| crystal | space group | system | functional | remark | result |
|---|---|---|---|---|---|
| OsSbSe | P21/c | S on Se's site, in the growth that favours it most | r2SCAN with HSE06 band edges | further charges may be stable | E_f(q = +1, E_F = E_VBM) 0.24 eV; E_f(q = 0, E_F = E_VBM) 0.12 eV |
| zinc-blende AlAs | F-43m | C on As's site next to a vacancy of As | DFT-HSE06 | - | metastable (−/2−) double acceptor level above the valence band 1.68 eV; metastable (−/2−) double acceptor level below the conduction band 0.41 eV |
| tetragonal Ca2Cu6P5 | I4/mmm | - | DFT-r2SCAN | - | nearest-neighbour spacing d(P–P) 2.25 Å; Cu–P nearest-neighbor distance 2.36 Å; Ca–P nearest-neighbor distance 3.01 Å |
| hexagonal Zr5Pb3S | P63/mcm | dilute Si solute | DFT-r2SCAN | it replaces S | solution energy at the solubility limit 0.29 eV; solute-induced volume change 3.0 Å³ per solute atom |